Calculated properties

Q: What does optB88-vdW//rev-vdW-DF2 give for the reaction Mo(CH2CHCH2)Cp(CO)* → Mo(CH2CHCH2)(CO)* + (Cp)* on Mo(111) (remark: the same calculation in rev-vdW-DF2 missed its lab check; DFT didn't follow the whole path)?
A: The activation barrier from the adsorbed reactant is 0.46 eV.

Task: estimate the RPBE//rev-vdW-DF2 result for splitting of CH<sub>2</sub>CCO* into co-products CH<sub>2</sub>C* and CO* on the (111) face of rhodium.
Answer: activation barrier from the adsorbed reactant 0.21 eV and energy of the transition state relative to the gas-phase reactant -1.86 eV

Task: estimate the rev-vdW-DF2 result for CH<sub>2</sub>CC* → CH<sub>2</sub>C* + C* on Ru(0001) (remark: this method missed its lab check).
Answer: activation barrier from the adsorbed reactant 1.02 eV

Q: What does rev-vdW-DF2 give for the reaction CH2OH* → CH2* + OH* on Al-terminated Al3Ta(110) (remark: this method missed its lab check)?
A: The activation barrier from the adsorbed reactant is 0.74 eV.

Q: What does RPBE//rev-vdW-DF2 give for the reaction Ir(cod)(Cp)* → Ir(cod)* + (Cp)* on Ir(211) (cod: 1,5-cyclooctadiene) (remark: the path may rise further; only an estimate, as no saddle converged; the top lies below the separated reactants or products)?
A: The activation barrier from the adsorbed reactant is -0.18 eV and the energy of the transition state relative to the gas-phase reactant is -0.11 eV.